Computed values

Q: What does r2SCAN with semicore states give for an O atom (bonded to 2 In and 1 Ga at 1.88 to 2.35 Å) in amorphous InGaZnO4 (cooled at 3 K/ps) (defect-free, quenched sample 3) (remark: such values missed their lab check; a learned potential made the glass; the sign means little, as η is near 1)?
A: The ¹⁷O QCC (C_Q) is 4.45 MHz.